Task: estimate the LDA result for N replacing O (site 1 of 3) in orthorhombic FeSeO₄ [Pmn2₁, no. 31] (12.5% N) (remark: not the ground state).
Answer: total spin moment m_s of the cell 9 μ_B and largest local magnetic moment (spin contribution) 3.697 μ_B

Task: estimate the HSE06 result for the (100) surface of CaMnFeSi2 [I-4m2] (3.8 Å film).
Answer: work function 3.49 eV

Q: What does rev-vdW-DF2 give for La4InTe3 [I4/mmm]?
A: The density of states N(E) averaged over approximately E_F ± 0.4 eV is 0.441 states/eV per atom.

Q: What does r2SCAN give for a thin film exposing the (101) face of TiHg (about 14 Å thick)?
A: The density of states N(E) averaged over approximately E_F ± 0.2 eV is 0.648 states/eV per atom, the spin polarization near E_F is 22.31 % and the largest local magnetic moment (spin contribution) is 1.105 μ_B.

Task: estimate the r2SCAN result for tetragonal PrCoGe [P4/nmm, no. 129].
Answer: density of states N(E) averaged over approximately E_F ± 0.4 eV 1.093 states/eV per atom, spin polarization near E_F 53.49 % and largest local magnetic moment (spin contribution) 1.943 μ_B

Task: estimate the r2SCAN result for the neutral Yb vacancy in orthorhombic YbMgGe [Pnma, no. 62] (24-atom cell) (remark: doubtful).
Answer: density of states N(E) averaged over approximately E_F ± 0.4 eV 4.646 states/eV per atom

Q: What does PET-MAD-S 1.6 (machine-learned potential) give for the (0 0 1) monoclinic ordered Ga₀.₅Al₀.₅P surface [P2/m, no. 10] (19.4 Å film)?
A: The γ_surf is 0.40 J/m^2.

Q: What does HLE17 give for Te replacing Br in hexagonal NaBrF₂ [P6₃/mmc, no. 194] (1 in 8)?
A: The largest local magnetic moment (spin contribution) is 0.507 μ_B.

Q: What does r2SCAN give for Ga replacing Hg (site 1 of 2) in tetragonal AgHg₂BSe₄ [I4̄, no. 82] (1 in 8) (remark: doubtful)?
A: The energy of substitution is -0.51 eV.

Q: What does r2SCAN give for orthorhombic Ca₅NbN₄F₂ [Amm2, no. 38]?
A: The lattice constant a is 6.989 angstrom, the unit-cell parameter b is 9.611 angstrom and the unit cell dimension c is 5.784 angstrom.

Q: What does HSE06 give for Ir substituting for Co in CoSi4 [P3121] (1 in 6)?
A: The density of states N(E) averaged over approximately E_F ± 0.4 eV is 0.175 states/eV per atom.

Task: estimate the PBEsol result for Hf3Zr2TiGe3 [Amm2].
Answer: density of states N(E) averaged over approximately E_F ± 0.4 eV 0.655 states/eV per atom and mixing energy relative to HfTiGe and HfZrGe in the P6̄2m structure 9.394 meV/atom

Q: What does r²SCAN+rVV10 give for vanadium replacing Au in NiAs-type AuSn (1 in 16) (remark: doubtful)?
A: The density of states N(E) averaged over approximately E_F ± 0.4 eV is 0.362 states/eV per atom and the total spin moment m_s of the cell is 3.525 μ_B.

Task: estimate the HSE06 result for the (112̄0) rhombohedral GeSi₃C surface [R3̄m, no. 166] (5.4 Å film).
Answer: work function 4.78 eV

Q: What does LDA give for the (100) surface of Sc5Al3 [I4/mmm] (6.5 Å film) (remark: doubtful: it includes the strain energy of another functional's geometry)?
A: The γ_surf is 1.46 J/m^2.

Task: estimate the MGGAC result for monoclinic PdAuSn₆Sb₂ [C2, no. 5] (remark: doubtful).
Answer: density of states N(E) averaged over approximately E_F ± 0.2 eV 0.359 states/eV per atom